crystal, system, method, remark, smallest Ga-S separation for Ga atoms having 6 neighbors [Å], maximum Ga-S distance for Ga with 6 neighbors [Å]
monolayer Ga2S3 in the α-In2Se3 structure, "at -4% biaxial strain, uniform polarization reversal at fixed lattice, at the transition state", r2SCAN+rVV10, not checked against measurements, 2.27, 3.01